{"formula": "(110) surface of tungsten with a 2×1 superstructure of oxygen in threefold hollows at half-monolayer coverage", "case": "surface W atom (bonded to 2 O and 10 W, and to O and Ru of the adsorbate; 1.0 Å below the adsorbate-free surface's top heavy atom; W-O 1.98 to 2.17 Å, W-W 2.76 to 3.37 Å, W-adsorbate O 2.13 Å, W-adsorbate Ru 2.59 Å) beside reacted RuO4 (split into O2Ru (on W) and 2 × O (on W)), coverage 0.88 per nm²", "xc": "PBEsol ΔSCF on r²SCAN+rVV10 geometries", "remark": "its lab check passed, but had no case like this; other products may be lower", "binding energy of the W 4f7/2 photoemission line (zero at the Fermi level, calibrated using one measured line) [eV]": 32.02, "W 4f7/2 CLS relative to the substrate component [eV]": 0.63}